First-principles data

crystal & symmetry & system & functional & density of states within about 0.2 eV of the Fermi level [states/eV per atom] & energy relative to the unstrained cell [meV/atom] & mean in-plane stress, positive in tension [GPa] \\
\hline
Ag3 Cu2 Ni1 Sn2 & Pmm2, orthorhombic & ε_biax = -1.5% in the (001) plane & DFT-PBEsol & 0.335 & 3.336 & -2.114 \\